{"compound": "Mg-Ir-Pd compound Mg₅IrPd₄", "space_group": "P4/mmm, No. 123", "system": "point defect Cu_Ir, 1-in-4 replacement", "method": "r²SCAN", "density of states within about 0.4 eV of the Fermi level [states/eV per atom]": 0.279}
{"compound": "Ag3GaAl2", "space_group": "Pmmn", "method": "r²SCAN", "lattice constant a [Å]": 4.728, "lattice constant b [Å]": 8.770, "lattice constant c [Å]": 4.777}
{"compound": "KH3Cu2S2O10", "space_group": "C2/m", "system": "neutral Cu interstitial, 36-atom cell", "method": "r²SCAN", "net spin moment of the cell [μB]": 3, "largest spin moment on one atom [μB]": 0.621}
{"compound": "Ga3PSb2", "space_group": "R3", "system": "Ge substituting for Ga (site 3 of 4), 1 in 24", "method": "N12", "remark": "doubtful: it includes the strain energy of another functional's geometry", "substitution energy [eV]": 0.9}
{"compound": "Mg-In compound Mg₂In₇", "space_group": "P3̄1m, No. 162", "system": "(0001) surface, 21.9 Å thin film", "method": "HISS", "remark": "doubtful: the k-mesh, or the interpolation on it, may be too coarse", "density of states within about 0.2 eV of the Fermi level [states/eV per atom]": 0.296}
{"compound": "platinum telluride Pt₂Te₃", "space_group": "R3̄m, No. 166", "system": "point defect Sb_Pt (next to 3 Pt and 3 Te), 1-in-16 replacement", "method": "optB88-vdW", "remark": "doubtful: it includes the strain energy of another functional's geometry", "substitution energy [eV]": 1.2}
{"compound": "Sc-Hf-Cu compound Sc₂HfCu", "system": "thin (110)-oriented layer, ~9 Å thick, indexed on the ordered crystal's axes, outermost Cu replaced by Mn", "method": "HISS", "work function [eV]": 3.5}
{"compound": "nickel boride NiB₄", "space_group": "R3̄m, No. 166", "method": "HSE", "density of states within about 0.2 eV of the Fermi level [states/eV per atom]": 0.113}
{"compound": "cesium titanium antimonide Cs₂TiSb₂", "space_group": "Ibam, No. 72", "system": "neutral point defect Csᵢ, 30 atoms per supercell", "method": "GGA-PBEsol", "net spin moment of the cell [μB]": 1, "largest spin moment on one atom [μB]": 0.411}
{"compound": "Y-Sc-Rh compound Y₂ScRh₃", "space_group": "Cmmm, No. 65", "method": "PET-OMat-S (machine-learned potential)", "volume [Å³/atom]": 19}
{"compound": "ordered W₀.₂₅Mo₀.₇₅S₀.₅Te₁.₅", "space_group": "P3m1, No. 156", "system": "point defect Bi_Te (site 5 of 6), 1-in-18 replacement", "method": "MS1", "theoretical gap between filled and empty levels [eV]": 0.000}
{"compound": "barium indium lead phosphide Ba₂InPbP", "space_group": "P2₁/m, No. 11", "method": "PET-MAD-S 1.6 (machine-learned potential)", "energy of formation [eV/atom]": -0.9}
{"compound": "barium lanthanum ruthenium oxide Ba₂LaRuO₆", "space_group": "P1̄, No. 2", "system": "point defect N_O (site 3 of 3), 1-in-24 replacement", "method": "r²SCAN", "remark": "not the ground state", "theoretical widest gap near the Fermi level [eV]": 0.466, "theoretical gap between filled and empty levels [eV]": 0.466}
{"compound": "ordered Mg₀.₄Cd₀.₄Zn₀.₂S", "space_group": "Imm2, No. 44", "method": "r²SCAN", "hole mass (harmonic mean over directions) [m_e]": 0.598}
{"compound": "Ba4CaAg", "space_group": "P4/mmm", "system": "(110) surface, 5.8 Å film", "method": "r²SCAN", "density of states within about 0.2 eV of the Fermi level [states/eV per atom]": 1.350}
{"compound": "VNICl₃", "space_group": "P1̄, No. 2", "system": "free-standing 2D crystal, 1-layer", "method": "HISS", "remark": "doubtful", "hole mass (harmonic mean over directions) [m_e]": 1.581}
{"compound": "Ti-Co compound Ti₃Co", "space_group": "Imm2, No. 44", "system": "(100) surface, 4.3 Å thin film", "method": "SevenNet-0 (machine-learned potential)", "remark": "doubtful", "surface energy [J/m2]": 2.0}
{"compound": "VCo3", "space_group": "Pm-3m", "method": "GGA-PBEsol", "density of states within about 0.2 eV of the Fermi level [states/eV per atom]": 0.854, "mean Fermi velocity [10⁵ m/s]": 2.766}
{"compound": "tin selenide Sn₅Se₇", "space_group": "C2/m, No. 12", "method": "mBEEF", "remark": "doubtful: it includes the strain energy of another functional's geometry", "energy of formation [eV/atom]": -0.3}
{"compound": "Sc3Hf2Sb3", "space_group": "P63/mcm", "system": "In substituting for Sb, 1 in 12", "method": "PET-OMat-S (machine-learned potential)", "substitution energy [eV]": 1.1}
{"compound": "tantalum tungsten carbide TaWC₂", "system": "thin (112̄0)-oriented layer, ~7 Å thick, outermost Ta replaced by Nb", "method": "HSE", "theoretical band gap [eV]": 0.0}
{"compound": "La12Y3In", "space_group": "P4/mmm", "system": "neutral La vacancy (site 4 of 5), 32-atom cell", "method": "r²SCAN", "density of states within about 0.4 eV of the Fermi level [states/eV per atom]": 1.387}
{"compound": "CaH₄O₂BrCl", "space_group": "Cm, No. 8", "method": "r2SCAN0", "theoretical band gap [eV]": 7.3}
{"compound": "ordered Ba₀.₅Sr₁.₅Zn", "space_group": "P4mm, No. 99", "method": "PET-OMat-S (machine-learned potential)", "elastic constant C44 [GPa]": 9.54, "Poisson's ratio (Hill average)": 0.213, "longitudinal speed of sound in a polycrystal [km/s]": 2.857, "transverse speed of sound in a polycrystal [km/s]": 1.726, "elastic Debye temperature [K]": 167.3}